Calculated properties

- CH3F2NOS (space group P-1), at 0.5 GPa: rVV10 (remark: without LO-TO splitting) highest optical phonon frequency at Γ 3073 cm^-1
- C2SnZnZr4 (space group P-6m2, No. 187): DFT-r2SCAN mass density 6.755 g/cm³, average nearest-neighbor distance 2.494 Å, unit-cell edge length a 3.350 Å, c 14.49 Å, mean distance between the zirconium site and the 3 closest atoms 2.307 Å